Calculated properties

Formula & Case & Functional & Remark & Result \\
\hline
Nb$_{2}$O$_{5}$ with an amorphous structure & one H2O molecule, TS geometry at one supercell's bottleneck, centred 1.68 Å from the nearest atom of the empty host, with a closest H–O contact of 1.69 Å & r²SCAN+rVV10 & a learned potential made the glass; bonds of the glass change; for the intact gas, which may also react with the glass; what the saddle joins is unconfirmed; the barrier is only a lower bound for its path; one of the path's saddles is unconfirmed, so the barrier may be too low; a lower path may be missing & harmonic wavenumber of the guest with the glass held still (highest mode) 3550 cm-1; harmonic wavenumber of the guest with the glass held still (2nd highest mode) 3330 cm-1; harmonic wavenumber of the guest with the glass held still (3rd highest mode) 1580 cm-1; harmonic wavenumber of the guest with the glass held still (4th highest mode) 920 cm-1; harmonic wavenumber of the guest with the glass held still (5th highest mode) 720 cm-1; harmonic wavenumber of the guest with the glass held still (6th highest mode) 460 cm-1 \\
Si$_{30}$B$_{8}$O$_{72}$ model of borosilicate glass with four B for every 15 Si & one CO2 molecule, energetically preferred site in one glass model, centered 2.67 Å from the nearest atom of the unperturbed network, closest approach O–B at 2.75 Å, guest at rest & r²SCAN+rVV10 & the glass is a bond-switching model; a lower site may be missing & harmonic wavenumber of the guest with the glass held still (7th highest mode) 110 cm-1; harmonic wavenumber of the guest with the glass held still (8th highest mode) 80 cm-1; harmonic wavenumber of the guest with the glass held still (9th highest mode) 50 cm-1 \\
MgSiO$_{3}$ with an amorphous structure & one triplet O2 molecule, at one cell's bottleneck, in a ring of 2 Mg, 4 Si and 6 O atoms, centred 2 Å from the nearest atom of the undisturbed glass, closest contact O to O 2.31 Å, at the transition state & r²SCAN+rVV10 & a learned potential made the glass; bonds of the glass change; the search can miss sites where the gas takes an electron or reacts; a lower path may be missing & harmonic wavenumber of the guest with the glass held still (highest mode) 1540 cm-1; harmonic wavenumber of the guest with the glass held still (2nd highest mode) 320 cm-1; harmonic wavenumber of the guest with the glass held still (3rd highest mode) 300 cm-1; harmonic wavenumber of the guest with the glass held still (4th highest mode) 260 cm-1; harmonic wavenumber of the guest with the glass held still (5th highest mode) 210 cm-1 \\
ZrSiO$_{4}$ with an amorphous structure & one H2O molecule, at one cell's bottleneck, in a ring of 4 Zr, 3 Si and 7 O atoms, centred 2.29 Å from the nearest atom of the undisturbed glass, closest contact H to O 1.90 Å, at the transition state & r²SCAN+rVV10 & a learned potential made the glass; for the intact gas, which may also react with the glass & harmonic wavenumber of the guest with the glass held still (7th highest mode) 310 cm-1; harmonic wavenumber of the guest with the glass held still (8th highest mode) 220 cm-1 \\
Y$_{2}$Si$_{2}$O$_{7}$ with an amorphous structure & one H2O molecule, energetically preferred site in one glass model, centered 2.19 Å from the nearest atom of the unperturbed network, closest approach H–O at 1.23 Å, guest at rest & r²SCAN+rVV10 & a learned potential made the glass; for the intact gas, which may also react with the glass & harmonic wavenumber of the guest with the glass held still (highest mode) 3720 cm-1; harmonic wavenumber of the guest with the glass held still (2nd highest mode) 1450 cm-1; harmonic wavenumber of the guest with the glass held still (3rd highest mode) 1260 cm-1; harmonic wavenumber of the guest with the glass held still (4th highest mode) 1190 cm-1; harmonic wavenumber of the guest with the glass held still (5th highest mode) 940 cm-1; harmonic wavenumber of the guest with the glass held still (6th highest mode) 760 cm-1 \\
Zr$_{2}$Al$_{2}$O$_{7}$ with an amorphous structure & one Ne atom, energetically preferred site in one glass model, centered 2.26 Å from the nearest atom of the unperturbed network, closest approach Ne–O at 2.45 Å, guest at rest & r²SCAN+rVV10 & a learned potential made the glass & harmonic wavenumber of the guest with the glass held still (highest mode) 200 cm-1; harmonic wavenumber of the guest with the glass held still (2nd highest mode) 180 cm-1; harmonic wavenumber of the guest with the glass held still (3rd highest mode) 150 cm-1 \\
amorphous CaMgSi2O6 & one H2O molecule, at one cell's lowest site, centred 2.38 Å from the nearest atom of the undisturbed glass, closest contact H to O 1.68 Å, at rest & r²SCAN+rVV10 & a learned potential made the glass; bonds of the glass change; for the intact gas, which may also react with the glass & harmonic wavenumber of the guest with the glass held still (7th highest mode) 310 cm-1; harmonic wavenumber of the guest with the glass held still (8th highest mode) 180 cm-1; harmonic wavenumber of the guest with the glass held still (9th highest mode) 130 cm-1 \\
non-crystalline SiC hydrogenated to 42 at.% H (cell formula Si$_{40}$C$_{44}$H$_{60}$) & one CH4 molecule, at one cell's bottleneck, in a ring of 9 Si and 9 C atoms, centred 1.29 Å from the nearest atom of the undisturbed glass, closest contact H to H 1.69 Å, at the transition state & r²SCAN+rVV10 & the glass is a bond-switching model & harmonic wavenumber of the guest with the glass held still (highest mode) 3260 cm-1; harmonic wavenumber of the guest with the glass held still (2nd highest mode) 3200 cm-1; harmonic wavenumber of the guest with the glass held still (3rd highest mode) 3180 cm-1; harmonic wavenumber of the guest with the glass held still (4th highest mode) 3040 cm-1; harmonic wavenumber of the guest with the glass held still (5th highest mode) 1560 cm-1; harmonic wavenumber of the guest with the glass held still (6th highest mode) 1540 cm-1 \\
LaAlO$_{3}$ with an amorphous structure & one Kr atom, at one cell's bottleneck, in a ring of 1 Al, 4 La and 5 O atoms, centred 1.32 Å from the nearest atom of the undisturbed glass, closest contact Kr to O 2.73 Å, at the transition state & r²SCAN+rVV10 & a learned potential made the glass; bonds of the glass change; a lower path may be missing & harmonic wavenumber of the guest with the glass held still (highest mode) 170 cm-1; harmonic wavenumber of the guest with the glass held still (2nd highest mode) 130 cm-1 \\
GeSe with an amorphous structure & one He atom, energetically preferred site in one glass model, centered 2.75 Å from the nearest atom of the unperturbed network, closest approach He–Se at 2.82 Å, guest at rest & r²SCAN+rVV10 & a learned potential made the glass & harmonic wavenumber of the guest with the glass held still (highest mode) 300 cm-1; harmonic wavenumber of the guest with the glass held still (2nd highest mode) 240 cm-1; harmonic wavenumber of the guest with the glass held still (3rd highest mode) 160 cm-1 \\
Si$_{52}$N$_{56}$H$_{16}$ model of Si-rich a-SiN:H with 13% hydrogen content & one NH3 molecule, at one cell's bottleneck, in a ring of 8 Si and 7 N atoms, centred 1.47 Å from the nearest atom of the undisturbed glass, closest contact H to H 1.57 Å, at the transition state & r²SCAN+rVV10 & the glass is a bond-switching model; for the intact gas, which may also react with the glass; one of the path's saddles is unconfirmed, so the barrier may be too low; a lower path may be missing & harmonic wavenumber of the guest with the glass held still (highest mode) 3560 cm-1; harmonic wavenumber of the guest with the glass held still (2nd highest mode) 3540 cm-1; harmonic wavenumber of the guest with the glass held still (3rd highest mode) 3430 cm-1; harmonic wavenumber of the guest with the glass held still (4th highest mode) 1650 cm-1; harmonic wavenumber of the guest with the glass held still (5th highest mode) 1620 cm-1; harmonic wavenumber of the guest with the glass held still (6th highest mode) 1190 cm-1 \\
MgAl$_{2}$O$_{4}$ with an amorphous structure & one N2 molecule, energetically preferred site in one glass model, centered 1.59 Å from the nearest atom of the unperturbed network, closest approach N–Mg at 2.27 Å, guest at rest & r²SCAN+rVV10 & a learned potential made the glass; bonds of the glass change & harmonic wavenumber of the guest with the glass held still (highest mode) 2420 cm-1; harmonic wavenumber of the guest with the glass held still (2nd highest mode) 330 cm-1; harmonic wavenumber of the guest with the glass held still (3rd highest mode) 250 cm-1; harmonic wavenumber of the guest with the glass held still (4th highest mode) 220 cm-1; harmonic wavenumber of the guest with the glass held still (5th highest mode) 220 cm-1; harmonic wavenumber of the guest with the glass held still (6th highest mode) 160 cm-1 \\
GeSe$_{2}$ with an amorphous structure & one He atom, energetically preferred site in one glass model, centered 3.35 Å from the nearest atom of the unperturbed network, closest approach He–Se at 3.37 Å, guest at rest & r²SCAN+rVV10 & a learned potential made the glass & harmonic wavenumber of the guest with the glass held still (highest mode) 130 cm-1; harmonic wavenumber of the guest with the glass held still (2nd highest mode) 90 cm-1; harmonic wavenumber of the guest with the glass held still (3rd highest mode) 70 cm-1 \\
In$_{2}$O$_{3}$ with an amorphous structure & one H2O molecule, energetically preferred site in one glass model, centered 2.22 Å from the nearest atom of the unperturbed network, closest approach H–O at 1.37 Å, guest at rest & r²SCAN+rVV10 & a learned potential made the glass; for the intact gas, which may also react with the glass & harmonic wavenumber of the guest with the glass held still (7th highest mode) 430 cm-1; harmonic wavenumber of the guest with the glass held still (8th highest mode) 310 cm-1; harmonic wavenumber of the guest with the glass held still (9th highest mode) 200 cm-1 \\
TiSi$_{2}$O$_{6}$ with an amorphous structure & one NH3 molecule, energetically preferred site in one glass model, centered 2.42 Å from the nearest atom of the unperturbed network, closest approach H–O at 2.17 Å, guest at rest & r²SCAN+rVV10 & a learned potential made the glass; bonds of the glass change & harmonic wavenumber of the guest with the glass held still (highest mode) 3520 cm-1; harmonic wavenumber of the guest with the glass held still (2nd highest mode) 3500 cm-1; harmonic wavenumber of the guest with the glass held still (3rd highest mode) 3390 cm-1; harmonic wavenumber of the guest with the glass held still (4th highest mode) 1630 cm-1; harmonic wavenumber of the guest with the glass held still (5th highest mode) 1610 cm-1; harmonic wavenumber of the guest with the glass held still (6th highest mode) 1230 cm-1 \\
Ga$_{2}$O$_{3}$ with an amorphous structure & one Ar atom, at one cell's bottleneck, in a ring of 5 Ga and 5 O atoms, centred 1.67 Å from the nearest atom of the undisturbed glass, closest contact Ar to O 2.36 Å, at the transition state & r²SCAN+rVV10 & a learned potential made the glass; bonds of the glass change; a lower path may be missing; the top is approximate, as no saddle converged & harmonic wavenumber of the guest with the glass held still (highest mode) 350 cm-1; harmonic wavenumber of the guest with the glass held still (2nd highest mode) 260 cm-1 \\